Computed values

Calculations on InBP₂ (R3m, no. 160) with PET-MAD-S 1.6 (machine-learned potential) yield an energy of formation of 0.02 eV per atom.
Calculations on NbMo₂SSe₅ (Cm, no. 8) with r2SCAN+rVV10 (remark: doubtful: it includes the strain energy of another functional's geometry) yield an energy of formation of -0.88 eV per atom.
Calculations on Ba₃In₂As₄ (C2/m, no. 12) with DFT (PBEsol) yield an energy of formation of -0.83 eV per atom.
With r2SCAN+SOC, we obtain for Sc5Bi (Cmmm) (remark: doubtful: it includes the strain energy of another functional's geometry) an energy of formation of -0.24 eV per atom.
With HSE06 hybrid DFT, we obtain for Sr2Ag4Te3S (Amm2) an energy of formation of -0.82 eV per atom.
Calculations on MgGa₅O₈ (F4̄3m, no. 216) with DFT (PBEsol) yield an energy of formation of -1.99 eV per atom.
With HSE06 hybrid DFT, we obtain for CaLa₂Ag₆ (P6/mmm, no. 191) (remark: doubtful: it includes the strain energy of another functional's geometry) an energy of formation of -0.26 eV per atom.
Calculations on β-NaFeO2-type cadmium germanium nitride with PET-OMat-S (machine-learned potential) yield an energy of formation of -0.02 eV per atom.
Calculations on PdNi3In6 (P3m1) with r2SCAN+rVV10 (remark: doubtful: it includes the strain energy of another functional's geometry) yield an energy of formation of -0.30 eV per atom.
With HSE06 hybrid DFT, we obtain for La3Rh2In2Ga (Amm2) an energy of formation of -0.76 eV per atom.
With r2SCAN meta-GGA, we obtain for Sr₂ScBiO₆ (P2₁/c, no. 14) an energy of formation of -2.68 eV per atom.
With DFT (PBEsol), we obtain for Pd3Cu3Au2 (Cmmm) an energy of formation of -0.11 eV per atom.
Calculations on Sc4Ir2Pt (R-3m) with r2SCAN meta-GGA yield an energy of formation of -1.11 eV per atom.
Calculations on GaGeO₃ (P3̄1m, no. 162) with DFT (PBEsol) yield an energy of formation of -1.74 eV per atom.
Calculations on Mo₂Ru₅ (R3̄m, no. 166) with r2SCAN+D3(BJ)-ATM+SOC (remark: doubtful: it includes the strain energy of another functional's geometry) yield an energy of formation of 0.16 eV per atom.
With r2SCAN meta-GGA, we obtain for Mo₄Mn₅CrFe₂ (C2/m, no. 12) (remark: doubtful: the reference from which the result counts may be unsound) an energy of formation of 0.28 eV per atom.